Computed values

r2SCAN gives a neutral vacancy on the Fr sublattice (V(Fr)) in FrGaP (space group No. 71) (30-atom cell) an average outward movement of the atoms coordinating the defect site of -0.021 angstrom and a largest displacement of a host atom of 0.429 angstrom.
r2SCAN predicts that a neutral vacancy on the vanadium sublattice (v(V)) in AgVF6 (space group No. 148) (32-atom cell) has an average outward movement of the atoms coordinating the defect site of 0.546 angstrom and a largest displacement of a host atom of 0.570 angstrom.
r2SCAN gives a neutral Se antisite on the C site (Se(C)) in Hf4AlC2Se (space group No. 187) (32-atom cell) an average outward movement of the atoms coordinating the defect site of 0.211 angstrom and a largest displacement of a host atom of 0.217 angstrom.
r2SCAN gives a neutral In antisite on the Sr site (In(Sr)) (next to 4 Au and 12 In) in Sr2AuIn7 (space group No. 99) (30-atom cell) an average outward movement of the atoms coordinating the defect site of -0.047 angstrom and a largest displacement of a host atom of 1.940 angstrom.